Calculated properties

| compound | space group | system | theory | remark | result | experiment |
|---|---|---|---|---|---|---|
| Pd3SmS4 | Pm-3n | (211) surface plane | r2SCAN | on (211), nearest to Pd | E_FS(CH4 dissociation, adjacent fragments, r²SCAN) 0.64 eV | - |
| Ti4Y3CaO12 | Pm | - | r2SCAN | - | shear elastic modulus 88 GPa; modulus of elasticity in tension 229 GPa | - |
| GaGeO3 | P-31m | - | r2SCAN | - | shallow-acceptor binding energy (hydrogenic effective-mass model) 259.3 meV; acceptor Bohr radius 3.2 Å; ionisation energy of a hydrogen-like donor 61.6 meV; effective donor Bohr radius a_D 12.9 Å; total (electronic + ionic) dielectric constant ε_0 for screening of a point charge 9.0 | - |
| Zn2CdTe3 | Cc | - | DD-RSH-CAM with spin-orbit coupling | - | calculated VBM–CBM gap 2.2 eV | - |
| Al3InN4 | Cm | - | r2SCAN | - | V/N 12 A^3/atom | - |
| Fe3PtN | Pm-3m | - | r2SCAN | - | magnetic moment 1.7 μB per atom | saturation moment per atom = 1.55 μB |
| Cu3IO4 | Fm-3m | (110) surface plane | RPBE | - | O adsorption energy (RPBE) 2.01 eV; E_ads of OH (RPBE) 0.83 eV; E_ads(O) − E_ads(OH) (RPBE) 1.18 eV | - |
| Sn3Pd12Ta | Im-3m | (111) surface plane | RPBE | - | H adsorption energy (RPBE) -0.46 eV | - |
| V3Te | Pm-3n | (100) surface plane | r2SCAN | - | γ_surf 1.9 J/m^2 | - |
| TaTi4Ge3 | I4/mcm | (001) surface plane | r2SCAN | - | work function 3.8 eV | - |
| TaSe7F48 | R-3 | (10-17) surface plane | r2SCAN+rVV10 | - | γ_surf 0.1 J/m^2 | - |
| Ta2KTe4 | C2/m | - | r2SCAN | - | calculated VBM–CBM gap 0.0 eV | - |
| InSi2Sb | I-42d | - | r2SCAN+rVV10 | - | heat of formation 0.2 eV/atom | - |
| CuMg2AlSe4 | Pmn21 | - | r2SCAN | - | heat of formation -1.1 eV/atom | - |
| Te2SeO7 | Pmn21 | substitutional Ga on the Te site | r2SCAN+rVV10, against HSE06's band edges | - | deepest defect energy level (above the VBM or below the CBM, whichever is closer) 2.26 eV | - |
| CuRuHf4 | P4/mmm | - | r2SCAN | - | shear elastic modulus 68 GPa; modulus of elasticity in tension 175 GPa | - |